Calculated properties

| crystal | symmetry | system | theory | energy cost of swapping two nearby atoms [eV] |
|---|---|---|---|---|
| Heusler Co2HfSn | Fm-3m | Hf and Sn on each other's sites, charge: 0 | DFT-r2SCAN | 2.53 |